DFT results

r2SCAN meta-GGA predicts that H bound to the Rh vacancy in RhSi [#62] (H with 1 Rh and 1 Si neighbors) has a shortest hydrogen-rhodium distance of 1.68 Å, a shortest hydrogen-silicon distance of 1.72 Å and an off-center displacement of H from the vacancy at the nearest ideal Rh site of 1.25 Å.
r2SCAN meta-GGA gives H segregated to the Σ11 (113)[1-10] symmetric tilt GB in face-centred cubic Rh (solute in interstitial positions, 1.19 per nm² of boundary area) a minimum H-Rh internuclear distance of 1.88 Å, a Bader charge of the H solute of -0.09 e and a change in grain boundary normal expansion with respect to the clean boundary of 0.02 Å.